Simulation summary

GaHfP$_{2}$F in Amm2, no. 38 was studied in r2SCAN+D3(BJ), where its average volume per atom equals 18.7 Å3/atom.

Within PBE, Ba$_{4}$MgZnAs$_{4}$ in I222, no. 23 is found to have an a of 6.677 Å, a b of 7.067 Å and a length of lattice vector c of 13.60 Å.

Within AM05, Hf$_{3}$W$_{3}$BiSb in R3, no. 146 (remark: doubtful: it includes the strain energy of another functional's geometry) is found to have a formation energy referenced to the R32 phases of Hf$_{3}$W$_{3}$Sb$_{2}$ and Hf$_{3}$W$_{3}$Bi$_{2}$ of 5.207 meV per atom.

Within MEAM (force field), MnFe$_{6}$ in C2/m, no. 12 is found to have a bulk modulus B of 164 GPa.

Within PBE, a VMoNi$_{4}$(110) slab in C2/m, no. 12 (t$_{film}$ = 7.4 Å) is found to have a mean NN distance of 2.454 Å, a distance between the top and bottom atomic planes of the slab of 6.254 Å and a minimum nearest-neighbour distance of 2.414 Å.

The (101) surface of BaCu2As2 in I4/mmm (3.9 Å film) was studied in r2SCAN, where its specific surface energy equals 0.65 J/m2.

Within LDA, an ultrathin sheet of NbOI$_{2}$ in C2, no. 5 (1L) (remark: doubtful) is found to have a calculated E$_{g}$ (direct) of 0.579 eV.

Within PET-MAD-S 1.6 (machine-learned potential), CdZn$_{4}$STe$_{4}$ in Imm2, no. 44 is found to have a lowest zone-centre optic mode frequency (negative when imaginary) of 43.26 cm^-1.